Computed values

Compound & Case & Functional & Remark & Result \\
\hline
single gas-phase pair of neutral Cu and Sb atoms & lowest electronic state found, relative to the separated-atom limit & scalar-relativistic MP2 & not checked against measurements & interaction energy at a separation of 1.3 Å 38.96 eV; interaction energy at a separation of 1.4 Å 24.09 eV; interaction energy at a separation of 1.5 Å 14.59 eV; interaction energy at a separation of 1.6 Å 8.450 eV; interaction energy at a separation of 1.8 Å 1.899 eV; interaction energy at a separation of 2 Å -0.734 eV \\
single gas-phase pair of neutral Nb and Mo atoms & lowest electronic state found, relative to the separated-atom limit & scalar-relativistic MP2 & not checked against measurements & interaction energy at a separation of 1 Å 178.0 eV; interaction energy at a separation of 1.1 Å 103.9 eV; interaction energy at a separation of 1.2 Å 59.09 eV; interaction energy at a separation of 1.3 Å 31.35 eV; interaction energy at a separation of 2 Å -2.643 eV \\
an isolated pair of neutral Ni and Cd atoms & lowest electronic state found, relative to the separate atoms & scalar-relativistic ωB97M-V & not checked against measurements & interaction energy at a separation of 0.3 Å 8462.9 eV; interaction energy at a separation of 0.35 Å 5692.5 eV; interaction energy at a separation of 0.4 Å 3957.4 eV; interaction energy at a separation of 0.45 Å 2852.8 eV; interaction energy at a separation of 0.5 Å 2068.0 eV; interaction energy at a separation of 0.6 Å 1083.1 eV \\
single gas-phase pair of neutral K and Ru atoms & lowest electronic state found, relative to the separated-atom limit & scalar-relativistic MP2 & not checked against measurements; less sure, as one determinant describes the pair poorly & interaction energy at a separation of 1.8 Å 2.389 eV \\
an isolated pair of neutral Ne and In atoms & lowest electronic state found, relative to the separate atoms & scalar-relativistic ωB97M-V & not checked against measurements & interaction energy at a separation of 0.2 Å 8997.4 eV; interaction energy at a separation of 0.25 Å 5534.5 eV; interaction energy at a separation of 0.3 Å 3636.8 eV; interaction energy at a separation of 0.35 Å 2531.2 eV; interaction energy at a separation of 0.4 Å 1823.8 eV; interaction energy at a separation of 0.45 Å 1325.9 eV \\
single gas-phase pair of neutral F and Bi atoms & lowest electronic state found, relative to the separated-atom limit & scalar-relativistic MP2 & not checked against measurements & interaction energy at a separation of 0.8 Å 236.4 eV \\
single gas-phase pair of neutral He and Sn atoms & lowest electronic state found, relative to the separated-atom limit & scalar-relativistic PBE0 & not checked against measurements & interaction energy at a separation of 1.4 Å 4.162 eV; interaction energy at a separation of 1.5 Å 2.792 eV; interaction energy at a separation of 1.6 Å 1.890 eV; interaction energy at a separation of 1.8 Å 0.880 eV; interaction energy at a separation of 2 Å 0.409 eV; interaction energy at a separation of 2.2 Å 0.182 eV \\
an isolated pair of neutral Mg and Xe atoms & lowest electronic state found, relative to the separate atoms & scalar-relativistic CCSD(T) & not checked against measurements & interaction energy at a separation of 1.8 Å 9.409 eV; interaction energy at a separation of 2 Å 5.183 eV; interaction energy at a separation of 2.2 Å 2.973 eV; interaction energy at a separation of 2.4 Å 1.788 eV; interaction energy at a separation of 2.6 Å 1.116 eV; interaction energy at a separation of 2.8 Å 0.710 eV \\
single gas-phase pair of neutral He and Pb atoms & lowest electronic state found, relative to the separated-atom limit & scalar-relativistic LDA & not checked against measurements; lacks spin-orbit coupling, which matters here & interaction energy at a separation of 1.2 Å 11.33 eV; interaction energy at a separation of 1.3 Å 7.372 eV; interaction energy at a separation of 1.4 Å 4.784 eV; interaction energy at a separation of 1.5 Å 3.081 eV; interaction energy at a separation of 1.6 Å 1.956 eV; interaction energy at a separation of 1.8 Å 0.724 eV \\
single gas-phase pair of neutral As and Pb atoms & lowest electronic state found, relative to the separated-atom limit & scalar-relativistic Hartree-Fock & not checked against measurements & interaction energy at a separation of 0.35 Å 9325.4 eV; interaction energy at a separation of 0.4 Å 6445.3 eV; interaction energy at a separation of 0.45 Å 4559.5 eV; interaction energy at a separation of 0.5 Å 3251.2 eV; interaction energy at a separation of 0.6 Å 1735.0 eV; interaction energy at a separation of 0.7 Å 1004.3 eV \\
single gas-phase pair of neutral Ag and In atoms & lowest electronic state found, relative to the separated-atom limit & scalar-relativistic PBE0 & not checked against measurements & interaction energy at a separation of 1.4 Å 47.01 eV; interaction energy at a separation of 1.5 Å 30.12 eV; interaction energy at a separation of 1.6 Å 19.08 eV; interaction energy at a separation of 1.8 Å 6.942 eV; interaction energy at a separation of 2 Å 1.713 eV; interaction energy at a separation of 2.2 Å -0.527 eV \\
single gas-phase pair of neutral Xe and W atoms & lowest electronic state found, relative to the separated-atom limit & scalar-relativistic r2SCAN & not checked against measurements; lacks spin-orbit coupling, which matters here & interaction energy at a separation of 3.25 Å -0.014 eV \\
an isolated pair of neutral Cs and Lu atoms & lowest electronic state found, relative to the separate atoms & scalar-relativistic Hartree-Fock & not checked against measurements & interaction energy at a separation of 1.5 Å 50.98 eV; interaction energy at a separation of 1.6 Å 37.25 eV; interaction energy at a separation of 1.8 Å 20.35 eV; interaction energy at a separation of 2 Å 11.37 eV; interaction energy at a separation of 2.2 Å 6.436 eV; interaction energy at a separation of 2.4 Å 3.614 eV \\
an isolated pair of neutral Ne and Te atoms & lowest electronic state found, relative to the separate atoms & scalar-relativistic CCSD(T) & not checked against measurements & interaction energy at a separation of 0.2 Å 9395.5 eV; interaction energy at a separation of 0.25 Å 5787.0 eV; interaction energy at a separation of 0.3 Å 3829.5 eV; interaction energy at a separation of 0.35 Å 2672.2 eV; interaction energy at a separation of 0.4 Å 1911.0 eV; interaction energy at a separation of 0.45 Å 1381.2 eV \\
single gas-phase pair of neutral He and Cr atoms & lowest electronic state found, relative to the separated-atom limit & scalar-relativistic r2SCAN & not checked against measurements & interaction energy at a separation of 0.6 Å 75.97 eV; interaction energy at a separation of 0.7 Å 47.88 eV; interaction energy at a separation of 0.8 Å 30.71 eV; interaction energy at a separation of 0.9 Å 19.78 eV; interaction energy at a separation of 1 Å 12.76 eV; interaction energy at a separation of 1.1 Å 8.326 eV \\
single gas-phase pair of neutral B and Nb atoms & lowest electronic state found, relative to the separated-atom limit & scalar-relativistic MP2 & not checked against measurements & interaction energy at a separation of 1.5 Å -1.363 eV; interaction energy at a separation of 1.6 Å -2.495 eV \\